Simulation summary

1. CdHgTe2 (space group P3m1, No. 156): PET-OMAD-S (machine-learned potential) formation energy -0.25 eV per atom
2. RuV2WO10 (space group Pmn21): DFT (PBE) formation energy -1.84 eV per atom
3. Re2S3Te (space group Imm2): r²SCAN+rVV10 (remark: doubtful: it includes the strain energy of another functional's geometry) formation energy -0.27 eV per atom
4. KLaSn2O6 (space group P4/mmm): DFT-LDA (remark: doubtful: it includes the strain energy of another functional's geometry) formation energy -2.34 eV per atom
5. HfCr (space group P-6m2, No. 187): DFT-LDA (remark: doubtful: it includes the strain energy of another functional's geometry) formation energy 0.60 eV per atom
6. HfGe2SiO8 (space group C2/m): vdW-DF2 (remark: doubtful: it includes the strain energy of another functional's geometry) formation energy -2.23 eV per atom
7. ZrNbO4 (space group P-4m2, No. 115): LAK (remark: doubtful: it includes the strain energy of another functional's geometry) formation energy -3.20 eV per atom
8. VB (space group Fm-3m, No. 225): DFT (PBEsol) formation energy -0.45 eV per atom [measured: VB (Cmcm): formation enthalpy -0.718 eV/atom (298 K)]
9. TaSnS4 (space group P2/m, No. 10): rev-vdW-DF2 formation energy -0.82 eV per atom
10. WTeO6 (space group P4/mmm, No. 123): DFT (PBE) formation energy -1.40 eV per atom
11. Fe3CoNi2 (space group C2/m): DFT (PBE) formation energy -0.03 eV per atom
12. Zr2GeSiO8 (space group Pmmm, No. 47): MACE-MPA-0 (machine-learned potential) formation energy -2.69 eV per atom
13. Ba2ZrPbO6 (space group P4/mmm): DFT (PBEsol) formation energy -2.61 eV per atom
14. Ga4AlAs5 (space group I-4m2): DFT (PBE) formation energy -0.37 eV per atom
15. NiAs-type TiTe: MS2 (remark: doubtful: it includes the strain energy of another functional's geometry) formation energy -0.70 eV per atom
16. Nb4N (space group Pm-3m, No. 221): revTPSS (remark: doubtful: it includes the strain energy of another functional's geometry) formation energy -0.43 eV per atom